TiAlN2 in I41/amd, F trapped at a vacancy of Ti, F next to 2 Ti and 5 N and 1 Al, one Al atom moved from its own site to a site of Ti; RPBE on rescaled r2SCAN geometries (remark: not checked against measurements; the lone vacancy reconstructs, with one Al atom moved from its own site to a site of Ti); binding energy of interstitial fluorine to the vacancy excluding ZPE (positive for attraction) 1.09 eV; E_b(F–vacancy) for interstitial F (positive = bound, incl. r²SCAN ZPE) 1.08 eV